Calculated properties

a-InZnO (In:Zn = 1:5), Zn atom (bonded to 4 O; 3.26 Å from the defect) at interstitial H (charge +1; as a hydroxyl; nearest metals Zn at 2.4 Å, Zn at 2.6 Å, Zn at 2.6 Å, Zn at 2.8 Å and Zn at 2.9 Å) by LAK on r2SCAN geometries (remark: such values missed their lab check; a learned potential made the glass; includes a lasting rearrangement of the glass) → C_Q(⁶⁷Zn) 24.5 MHz
amorphous Ga-Zn oxide (Ga:Zn = 1:5), Zn atom (with a share of the trapped electrons; neighbours O at 1.95 and 2.13 Å; H at 1.64 Å; nearest metal Zn at 2.40 Å; 1.6 Å from the defect) at an O vacancy holding one H (charge -1; as H on metal; the missing O was bonded to 1 Ga and 3 Zn; nearest metals Zn at 1.6 Å, Zn at 2.2 Å, Zn at 2.2 Å, Ga at 2.3 Å and Zn at 3.3 Å) by r2SCAN (remark: such values missed their lab check; a learned potential made the glass; it may ionize in a larger cell; metals trap two of the electrons, and in HSE06 such forms are almost never as stable as charge +1) → C_Q(⁶⁷Zn) 24.1 MHz, η (EFG) 0.46
non-crystalline In–Ga–Zn oxide with [In]:[Ga]:[Zn] = 5:1:6, Zn atom (neighbours O at 1.99, 2.01 and 2.12 Å; H at 1.87 Å; nearest metal Zn at 2.64 Å; 1.87 Å from the defect) at an O vacancy with one H 2.1 Å away (charge -1; as H on metal; the missing O was bonded to 2 In and 2 Zn; the metals nearest to the vacant site are In at 1.4 Å, Zn at 2.2 Å, Zn at 2.6 Å, Zn at 2.7 Å and In at 2.7 Å) by HSE06 on r2SCAN geometries (remark: such values missed their lab check; a learned potential made the glass; the structure isn't a minimum in HSE06; it may ionize in a larger cell; metals trap two of the electrons, and in HSE06 such forms are almost never as stable as charge +1) → C_Q(⁶⁷Zn) -18.6 MHz, η (EFG) 0.39
non-crystalline In–Ga–Zn oxide with [In]:[Ga]:[Zn] = 2:1:3, Zn atom (bonded to 5 O; to 4 O without the defect; 2.30 Å from the defect) at interstitial H (charge -1; as a hydroxyl; nearest metals Zn at 2.3 Å, Zn at 2.4 Å, Ga at 2.7 Å, Zn at 2.9 Å and Ga at 3.0 Å) by HSE06 on r2SCAN geometries (remark: such values missed their lab check; a learned potential made the glass; it may ionize in a larger cell; metals trap two of the electrons, and in HSE06 such forms are almost never as stable as charge +1) → C_Q(⁶⁷Zn) -13.2 MHz
amorphous In-Zn oxide (In:Zn = 1:3), Zn atom (bonded to 4 O; 3.53 Å from the defect) at an O vacancy (charge +2; the missing O was bonded to 1 In and 3 Zn; nearest metals Zn at 2.1 Å, Zn at 2.1 Å, In at 2.5 Å, Zn at 2.8 Å and In at 3.3 Å) by HSE06 on r2SCAN geometries (remark: such values missed their lab check; a learned potential made the glass) → C_Q(⁶⁷Zn) -15.8 MHz
amorphous In-Ga-Zn oxide (In:Ga:Zn = 1:2:1), Zn atom (bonded to 4 O; 3.28 Å from the defect) at an O vacancy (charge +2; the missing O was bonded to 2 In, 1 Ga and 1 Zn; nearest metals Ga at 2.1 Å, In at 2.3 Å, Zn at 2.6 Å, In at 3.1 Å and Zn at 3.3 Å) by r2SCAN (remark: such values missed their lab check; a learned potential made the glass) → C_Q(⁶⁷Zn) 15.1 MHz, η (EFG) 0.76
non-crystalline In–Ga–Zn oxide with [In]:[Ga]:[Zn] = 1:3:6, Zn atom (bonded to 4 O; 2.49 Å from the defect) at interstitial H (charge -1; as a hydroxyl; nearest metals Zn at 2.5 Å, Zn at 2.6 Å, In at 2.7 Å, In at 2.8 Å and In at 3.1 Å) by LAK on r2SCAN geometries (remark: such values missed their lab check; a learned potential made the glass; metals trap two of the electrons, and in HSE06 such forms are almost never as stable as charge +1) → C_Q(⁶⁷Zn) 29.1 MHz
a-InZnO (In:Zn = 1:1), Zn atom (bonded to 4 O at 1.93 to 2.04 Å), defect-free quenched configuration #7 by LAK on r2SCAN geometries (remark: such values missed their lab check; a learned potential made the glass) → C_Q(⁶⁷Zn) 11.8 MHz
a-GaZnO (Ga:Zn = 1:2), Zn atom (bonded to 4 O; 3.87 Å from the defect) at an O vacancy holding two H (charge 0; as two H on metals; the missing O was bonded to 4 Zn; nearest metals Zn at 1.6 Å, Zn at 1.8 Å, Zn at 2.3 Å, Zn at 2.6 Å and Zn at 3.4 Å) by HSE06 on r2SCAN geometries (remark: such values missed their lab check; a learned potential made the glass) → C_Q(⁶⁷Zn) 27.2 MHz
a-GaZnO (Ga:Zn = 2:1), Zn atom (bonded to 4 O; 3.89 Å from the defect) at an O vacancy holding one H (charge +1; as H on metal; the missing O was bonded to 2 Ga and 1 Zn; nearest metals Ga at 1.6 Å, Zn at 2.4 Å, Ga at 2.4 Å, Ga at 3.1 Å and Ga at 3.1 Å) by r2SCAN (remark: such values missed their lab check; a learned potential made the glass) → C_Q(⁶⁷Zn) 26.0 MHz, η (EFG) 0.25
a-InZnO (In:Zn = 2:1), Zn atom (bonded to 4 O at 1.94 to 2.16 Å), defect-free quenched configuration #7 by LAK on r2SCAN geometries (remark: such values missed their lab check; a learned potential made the glass) → C_Q(⁶⁷Zn) 25.0 MHz
a-GaZnO (Ga:Zn = 1:1), Zn atom (bonded to 3 O; to 4 O without the defect; 2.27 Å from the defect) at an O vacancy (charge +2; the missing O was bonded to 4 Zn; nearest metals Zn at 2.3 Å, Zn at 2.5 Å, Zn at 2.7 Å, Zn at 2.7 Å and Ga at 3.3 Å) by LAK on r2SCAN geometries (remark: such values missed their lab check; a learned potential made the glass) → C_Q(⁶⁷Zn) 51.7 MHz
non-crystalline In–Ga–Zn oxide with [In]:[Ga]:[Zn] = 2:1:2, Zn atom (bonded to 4 O at 1.89 to 2.02 Å), defect-free quenched configuration #5 by r2SCAN with semicore states (remark: such values missed their lab check; a learned potential made the glass; the sign means little, as η is near 1) → C_Q(⁶⁷Zn) -17.1 MHz
non-crystalline In–Ga–Zn oxide with [In]:[Ga]:[Zn] = 1:3:2, Zn atom (bonded to 5 O; 2.43 Å from the defect) at interstitial H (charge -1; as a hydroxyl; nearest metals Ga at 2.4 Å, Zn at 2.4 Å, In at 2.7 Å, Ga at 3.0 Å and Ga at 3.0 Å) by LAK on r2SCAN geometries (remark: such values missed their lab check; a learned potential made the glass; metals trap two of the electrons, and in HSE06 such forms are almost never as stable as charge +1) → C_Q(⁶⁷Zn) 16.0 MHz
non-crystalline In–Ga–Zn oxide with [In]:[Ga]:[Zn] = 5:1:3, Zn atom (bonded to 4 O at 1.84 to 2.05 Å), defect-free quenched configuration #6 by r2SCAN with semicore states (remark: such values missed their lab check; a learned potential made the glass) → C_Q(⁶⁷Zn) -26.8 MHz
amorphous In-Ga-Zn oxide (In:Ga:Zn = 3:1:2), Zn atom (bonded to 4 O; 3.71 Å from the defect) at an O vacancy with one H 4.0 Å away (charge -1; as H on metal; the missing O was bonded to 2 In and 2 Zn; the metals nearest to the vacant site are In at 1.3 Å, In at 1.7 Å, In at 2.8 Å, Zn at 3.8 Å and Ga at 3.8 Å) by HSE06 on r2SCAN geometries (remark: such values missed their lab check; a learned potential made the glass; metals trap two of the electrons, and in HSE06 such forms are almost never as stable as charge +1) → C_Q(⁶⁷Zn) -30.8 MHz
a-InZnO (In:Zn = 1:2), Zn atom (bonded to 5 O; to 4 O without the defect; 3.73 Å from the defect) at interstitial H (charge -1; as a hydroxyl; nearest metals Zn at 2.4 Å, Zn at 2.4 Å, Zn at 2.4 Å, Zn at 2.4 Å and In at 2.5 Å) by r2SCAN (remark: such values missed their lab check; a learned potential made the glass; it may ionize in a larger cell; metals trap two of the electrons, and in HSE06 such forms are almost never as stable as charge +1) → C_Q(⁶⁷Zn) -21.4 MHz, η (EFG) 0.40
non-crystalline In–Ga–Zn oxide with [In]:[Ga]:[Zn] = 3:1:1, Zn atom (with a share of the trapped electrons; neighbours O at 1.95 and 2.04 Å; H at 1.68 Å; nearest metal In at 2.57 Å; 1.68 Å from the defect) at an O vacancy holding one H (charge -1; as H on metal; the missing O was bonded to 2 In and 2 Zn; nearest metals Zn at 1.7 Å, Zn at 1.9 Å, In at 2.4 Å, Zn at 2.5 Å and Ga at 3.2 Å) by HSE06 on r2SCAN geometries (remark: such values missed their lab check; a learned potential made the glass; it may ionize in a larger cell; metals trap two of the electrons, and in HSE06 such forms are almost never as stable as charge +1; includes a lasting rearrangement of the glass) → C_Q(⁶⁷Zn) -14.9 MHz, η (EFG) 0.29
non-crystalline In–Ga–Zn oxide with [In]:[Ga]:[Zn] = 4:1:1, Zn atom (bonded to 5 O; 3.53 Å from the defect) at interstitial H (charge -1; as a hydroxyl; nearest metals Ga at 2.5 Å, Ga at 2.5 Å, In at 2.6 Å, In at 2.7 Å and In at 2.8 Å) by LAK on r2SCAN geometries (remark: such values missed their lab check; a learned potential made the glass; the structure isn't a minimum in HSE06; metals trap two of the electrons, and in HSE06 such forms are almost never as stable as charge +1) → C_Q(⁶⁷Zn) 22.5 MHz
a-InGaZnO4, Zn atom (neighbours O at 1.98, 2.04, 2.11 and 2.14 Å; H at 1.69 Å; nearest metal In at 2.89 Å; 1.69 Å from the defect) at an O vacancy holding one H (charge -1; as H on metal; the missing O was bonded to 3 In and 1 Zn; nearest metals In at 2.1 Å, In at 2.1 Å, In at 2.4 Å, Zn at 2.4 Å and Zn at 3.0 Å) by HSE06 on r2SCAN geometries (remark: such values missed their lab check; a learned potential made the glass; it may ionize in a larger cell; metals trap two of the electrons, and in HSE06 such forms are almost never as stable as charge +1) → C_Q(⁶⁷Zn) 13.3 MHz, η (EFG) 0.83
non-crystalline In–Ga–Zn oxide with [In]:[Ga]:[Zn] = 1:4:1, Zn atom (bonded to 4 O; 3.14 Å from the defect) at an O vacancy (charge 0; the missing O was bonded to 3 Ga; nearest metals Ga at 1.2 Å, Ga at 1.7 Å, Ga at 3.0 Å, Zn at 3.1 Å and Ga at 3.5 Å) by r2SCAN (remark: such values missed their lab check; a learned potential made the glass) → C_Q(⁶⁷Zn) -33.2 MHz, η (EFG) 0.62
amorphous In-Ga-Zn oxide (In:Ga:Zn = 1:1:2), Zn atom (bonded to 4 O; 2.51 Å from the defect) at interstitial H (charge +1; as a hydroxyl; nearest metals Zn at 2.5 Å, Zn at 2.5 Å, In at 2.7 Å, In at 2.7 Å and In at 2.7 Å) by HSE06 on r2SCAN geometries (remark: such values missed their lab check; a learned potential made the glass; includes a lasting rearrangement of the glass) → C_Q(⁶⁷Zn) -32.4 MHz